| Crystal | Symmetry | System | Method | Remark | Result |
|---|---|---|---|---|---|
| amorphous InGaZnO_x (In/Ga/Zn molar ratio 3/1/2) | - | O atom (bonded to 1 In, 1 Ga and 1 Zn at 1.91 to 2.26 Å), defect-free, quenched sample 5 | r2SCAN with semicore states | such values missed their lab check; a learned potential made the glass | ¹⁷O C_Q 3.47 MHz |
| Si2 Ti1 | Fddd, #70 | Pt solute, rich limits set by the pure elements or spontaneous vacancies, ignoring other compounds | RPBE on r2SCAN geometries | the same calculation in r2SCAN missed its lab check; this route is in doubt | equilibrium activation energy for diffusion by the Si vacancy mechanism, relative to its most stable site (Ti-rich limit) 1.80 eV; activation energy for Si-vacancy-mediated diffusion at equilibrium under Si-rich conditions, referenced to the most stable site 3.56 eV |
| methylated a-SiO₂ (SiOCH model) with 2.8 Si-CH₃ and 1.4 OH per nm² | - | reaction O-H* + RuCp2 → O-Ru(C5H5)* + CpH (RuCp2 = bis(cyclopentadienyl)ruthenium), 1.45 nm² cell | optB88-vdW//r2SCAN+rVV10 | r2SCAN+rVV10 missed its lab check on barriers; a lower path may exist; one patch of a glass that a learned potential made; the slab may have a lower form | activation energy from the adsorbed state 1.95 eV; ETS relative to the separated reactants 1.05 eV |
| an isolated pair of neutral Ne and Cl atoms | - | lowest electronic state found, spin-unrestricted | scalar-relativistic MP2 | unlike r2SCAN's | difference between the numbers of majority- and minority-spin electrons at 0.2 Å 1; difference between the numbers of majority- and minority-spin electrons at 0.4 Å 3 |
| monoclinic (P21/c) Hf₀.₅Zr₀.₅O₂ with La on 6.25% of cation sites and F on 3.12% of anion sites | - | stress-free, one quasi-random Hf15Zr15La2O62F2 cell | LDA | - | ⟨ε^S⟩, static relative permittivity 18.9; lowest principal low-frequency permittivity at constant strain, electronic plus ionic 15.8; intermediate principal static dielectric constant (strain-clamped) 19.5; highest principal static relative permittivity at constant strain 21.6 |
| L12 VRh₃ | - | - | RPBE | not checked against measurements | ρ₀ × λ, isotropic constant electron mean free path 9.33 ×10⁻¹⁶ Ω m² |
| rhombohedral LiNbO₃ | R3c, #161 | substitutional N on the O site (N_{O}) | r2SCAN with HSE06 band edges | this method missed its lab check on levels | zero-phonon line for electron capture in charge state 0 3.02 eV; relaxation energy for electron capture in charge state 0 1.20 eV; mean energy of the phonons coupled to electron capture by a center of charge 0 64 meV; Huang–Rhys factor (lower bound) for electron capture in the 0 charge state 18.9; classical barrier for electron capture by multiphonon emission at a center of charge 0 0.68 eV; free-to-bound emission linewidth at 300 K (electron capture in charge state 0) 0.71 eV |
| bare W(110) | - | reaction Hf(MeCp)2Me(OMe) → Hf(MeCp)2(OMe)* + Me* (Hf(MeCp)2Me(OMe) = methoxo(methyl)bis(methylcyclopentadienyl)hafnium) at a full inhibitor layer of butanal (bound by butanal → C4H7O* + ½ H2; 4.0 per nm²), 1.48 nm² cell | r2SCAN+rVV10 | an unconfirmed saddle | net Bader charge of the reacting W atom at the TS 0.41 e; net Bader charge of the reacting Hf atom at the TS 2.25 e; net Bader charge of the reacting C atom at the TS -0.46 e |